formula, space group, system, method, remark, "relaxation volume at charge -1, Fermi level at the top of the valence band [Å3]", "relaxation volume of the defect with charge -1, electron chemical potential at the CBM [Å3]", "biaxial strain coefficient of the formation energy ((001) plane, tensile strain positive) in charge state -1, Fermi energy at the valence-band maximum [meV/%]", "rate of change of formation energy with axial tensile strain, stress applied along [100] only, charge -1, electron chemical potential at the valence band maximum [meV/%]"
monoclinic HfO2, P21/c, "In on Hf's site next to Mg on Hf's site, in its lowest form at each charge", DD-r2SCAN, not checked against measurements, 3.8, 2.6, -46, -96